Simulation summary

crystal & space group & theory & shear modulus of elasticity [GPa] & tensile modulus [GPa] \\
\hline
SrCo2O4 & P21/m & r2SCAN+U & 71 & 185 \\
Ba2 Ge5 O18 Si3 & P-6 & r2SCAN+rVV10 & 61 & 157 \\
Ge2ON2 & Cmc21 & r2SCAN & 66 & 157 \\
half-Heusler TiIrSn & - & r2SCAN & 42 & 116 \\
C2 Sc1 Tc1 & P6_3/mmc & r2SCAN & 178 & 437 \\
Li2 Na1 Se4 Ta1 & I-42m & r2SCAN & 7.4 & 20.1 \\
S5 Sc4 Tb1 & R-3m & r2SCAN & 62 & 156 \\
Be1 F6 Na2 Zn1 & Fm-3m & r2SCAN+U & 35.4 & 95 \\